compound & symmetry & system & experiment & functional & remark & calculated electronic band gap [eV] \\
\hline
MgAl2H8 & - & sheet, +1% biaxial strain in its plane & - & HSE06 & - & 5.90 \\
Sc$_2$Ge$_2$S$_5$ & P-3m1, no. 164 & - & - & PBE0 & - & 2.06 \\
α-NaOH & - & - & - & WC & - & 2.76 \\
Li$_2$PdP$_2$O$_7$ & Imma, no. 74 & +2.25% uniaxial strain along [100] & - & HSE06@PBE & - & 2.82 \\
Pb$_2$LaTaO$_6$ & C2/m, no. 12 & - & - & HSE06@PBE & - & 2.89 \\
Pt$_2$Ni$_3$Ge$_2$Si$_3$ & P3m1, no. 156 & at 12 GPa & - & SCAN & - & 0.00 \\
B1 AgCl & - & - & band gap = 3.2 eV (indirect) & PBEsol & - & 0.73 \\
CaCdZn$_2$O$_4$ & Amm2, no. 38 & -1.5% biaxial strain in the (010) plane & - & GW (G0W0@PBE) & - & 1.81 \\
SnGeTe$_2$ & Pmn2$_1$, no. 31 & at 1 GPa & - & LDA & - & 0.00 \\
GeSi$_2$N$_4$ & P2$_1$/m, no. 11 & at 15 GPa & - & HSE06@PBE & - & 5.76 \\
InAl$_3$Sb$_4$ & Pm, no. 6 & at 0.5 GPa & - & HSE06@PBE & - & 1.32 \\
Heusler Co2FeGe & Fm-3m & - & - & LAK & - & 0.00 \\
Sn$_2$OF$_2$ & C2/m, no. 12 & - & - & rev-vdW-DF2 & - & 2.44 \\
CeBC & I4mm & - & - & LDA & - & 0.00 \\
Au$_2$Mg & I4/mmm, no. 139 & - & - & PBEsol & - & 0.00 \\
Mn$_4$HgPb & P-6m2, no. 187 & - & - & WC & - & 0.00 \\
K$_2$Ag$_2$SeTe & P4mm, no. 99 & - & - & WC & - & 0.52 \\
GeSi2O6 & C222 & +1% uniaxial strain along [100], other dimensions held & - & PBEsol & - & 4.52 \\
t-ZrO$_2$ & - & - & band gap = 5.8 eV (tetragonal) & HSE06 & - & 5.73 \\
Na$_6$ZnSn$_2$ & C2/m, no. 12 & -1.6% biaxial strain in the (010) plane & - & LDA & - & 0.00 \\
GaAl$_2$As$_2$P & Cm, no. 8 & +3.6% uniaxial strain along [100] & - & AM05 & - & 1.22 \\
Ta$_3$VO$_{10}$ & Pm, no. 6 & +1.5% biaxial strain in the (100) plane & - & r2SCANh & - & 2.51 \\
TiS$_2$ & P-3m1, no. 164 & on the lattice of SnS2 & unstrained TiS2 (C6 (CdI2 type), P-3m1): optical gap = 0.7 eV (298 K, near-stoichiometric, slightly Ti-rich) & HSE06 & doubtful: the step to a band edge, which was taken from another method's bands, may not hold here & 1.02 \\
YPt$_3$ & Pm-3m, no. 221 & on the lattice of ScPt3 & - & PBEsol & - & 0.00 \\
CaCrF$_4$ & I4/mcm, no. 140 & no spin & - & PBEsol & - & 0.00 \\
B2 LuIr & Pm-3m & -0.5% biaxial strain in the (001) plane & - & WC & - & 0.00 \\
HfSi$_2$N$_4$ & Pm, no. 6 & on the lattice of GeSi2N4 & - & HSE06@PBE & - & 3.41 \\
ferberite (FeWO$_4$) & P2/c, no. 13 & - & - & r2SCAN+rVV10 & - & 0.00 \\
O6 Pb2 S1 Se1 & Pm & under biaxial strain of +2% in the (010) plane, other dimensions fixed & - & HSE06@PBE & - & 4.08 \\
PtSi & Pm-3m, no. 221 & - & PtSi (phase not stated): band gap = 0 eV (metallic, no gap) & PBE & - & 0.00 \\
Sn$_2$ZnO$_3$ & C2/m, no. 12 & +2% biaxial strain in the (001) plane & - & rSCAN & - & 1.56 \\
Li$_2$MgPb & P6$_3$/mmc, no. 194 & - & - & WC & - & 0.00 \\